DFT results

| Formula | Symmetry | System | Theory | Remark | Result |
|---|---|---|---|---|---|
| ZnHfSe$_3$ | R$\bar{3}$ | at p = 6 GPa | r²SCAN | - | mean atomic volume 21.3 Å³ per atom |
| Sc$_3$InN$_4$ | Pm$\bar{3}$m | biaxially strained by +1% in the (001) plane | PET-OMat-S (machine-learned potential) | - | E$_{strain}$ 2.594 meV atom⁻¹; direction-averaged in-plane stress σ$_{ip}$ (positive for tension) 3.431 GPa |
| Co$_3$Ag$_2$Cu$_2$ | Cm | at p = 5 GPa | r²SCAN | - | net magnetic moment μ 0.78 μ_B/atom |
| C$_7$H$_3$ClN$_2$O$_2$ | P$\bar{1}$ | at p = 4.5 GPa | DFT-LDA | doubtful | hole effective mass (harmonic mean over directions) 2.663 m_e |
| MgCrIn$_4$Se$_8$ | R3m | - | HSE | - | calculated bandgap 0.00 eV |
| Ge$_2$HgS$_2$Te | P$\bar{3}$m1 | - | GGA-PBEsol | - | mean atomic volume 21.5 Å³ per atom |
| GaBiS | C2/m | biaxially strained by -0.5% in the (100) plane | rev-vdW-DF2 | - | calculated bandgap 0.00 eV |
| In$_3$Al$_3$P$_4$As$_2$ | P3m1 | - | GGA-PBEsol | - | E$_{form}$ -0.33 eV/atom |
| SrCuSn | P6$_3$/mmc | - | vdW-DF-C09 | doubtful: it relaxed to a cell whose proportions differ from the given one's by over 8% | E$_{form}$ -0.42 eV/atom |
| Nb$_2$Ru | P$\bar{3}$m1 | - | PBEsol+SOC | - | calculated bandgap 0.00 eV |
| AlGa$_3$S$_4$Cl$_4$ | Cm | - | HSE06+D3 | - | mean atomic volume 24.5 Å³ per atom |
| CaV$_2$O$_6$ | C2/m | -0.5% uniaxial strain parallel to [010] | r²SCAN | - | calculated bandgap 3.14 eV |